| Compound | Space group | Method | Remark | Magnetization M [μ_B/atom] |
|---|---|---|---|---|
| Nb4La6Sr5O24 | No. 88 | HSE06 | - | 0.00 |
| SbAsSe3 | Pnma | r2SCAN | - | 0.00 |
| Y8Si7O28N | No. 8 | r²SCAN0 | the magnetic order is undecided | 0.02 |
| SnGaInO5 | No. 62 | r2SCAN | - | 0.00 |
| PrMg8Zn4 | I4/mmm | r2SCAN | 4f moments left out | 0.00 |
| Ti4Y3CaO12 | No. 6 | r2SCAN | the magnetic order is undecided | 0.15 |
| Ga3MgCa | No. 119 | r2SCAN | - | 0.00 |
| Ta4InBi3O16 | No. 3 | r²SCAN+rVV10 | - | 0.00 |
| monoclinic TaLaO4 | - | HSE06 | - | 0.00 |
| AlZrHf2N | No. 63 | r2SCAN | - | 0.00 |
| MnBi2Te4 | No. 166 | r²SCAN+rVV10 | - | 0.00 |
| AuCu3-type In3Y | No. 221 | r²SCAN+rVV10 | - | 0.00 |
| Nb3SiN | No. 63 | r2SCAN | - | 0.00 |
| PbAg2BaS3 | No. 14 | r²SCAN+rVV10 | - | 0.00 |
| ordered TbTe0.25S0.75 | No. 194 | r2SCAN | 4f moments left out | 0.00 |
| Ga2Y4N | No. 139 | r2SCAN | - | 0.00 |